Calculated properties

| formula | symmetry | system | method | E_f [eV] |
|---|---|---|---|---|
| trigonal HfTiGe | P31m | neutral Ge vacancy defect (Vac(Ge)) (next to 6 Hf and 3 Ti), 27-atom cell, from the pure elements | r2SCAN+SOC | 4.37 |